DFT results

SrAl2O4 (space group P21), holes / r2SCAN + spin-orbit coupling (remark: The holes are so heavy that they may hop rather than move in bands, which the calculation assumes) / thermopower S with 1e+18 carriers/cm³ at 600 K 779 μV K⁻¹ / thermopower S with 1e+19 carriers/cm³ at 600 K 580 μV K⁻¹ / thermopower S with 1e+20 carriers/cm³ at 600 K 383 μV K⁻¹ / thermopower S with 1e+21 carriers/cm³ at 600 K 191 μV K⁻¹